[r2SCAN+SOC] CaNbP2 [R-3m, No. 166]: calculated band gap = 0.0 eV
[hybrid DFT (HSE06)] LiCuGa2Se3S [P1, No. 1]: calculated band gap = 2.3 eV
[DFT (r2SCAN)] CuPt2Zn [I-4m2]: calculated band gap = 0.0 eV
[hybrid DFT (HSE06)] In2B4N3P3 [C222, No. 21]: calculated band gap = 0.0 eV
[hybrid DFT (HSE06)] Ta3Mn3Ir3Al2Tl [Imm2, No. 44], (001) in-plane biaxial strain of -1.5%: calculated band gap = 1.0 eV
[AM05] Cs2Bi2O5 [P1, No. 1], uniaxial ε_[100] = -2.25%, ε_⊥ = 0: calculated band gap = 1.8 eV
[HISS+SOC] ordered PtBr2.5Cl0.5I [Cm, No. 8]: calculated band gap = 1.1 eV
[DFT (r2SCAN)] Hf4CoPd [P4/mmm, No. 123]: calculated band gap = 0.0 eV
[HISS] Fr2AgScBr2Cl4 [I4/mmm, No. 139]: calculated band gap = 5.1 eV
[DFT (r2SCAN)] TiCoPtAl [F222, No. 22]: calculated band gap = 0.0 eV
[HSE12s+SOC] L10 VPt: calculated band gap = 0.0 eV
[vdW-DF2] TaZr2Si3C6 [P3m1, No. 156]: calculated band gap = 0.0 eV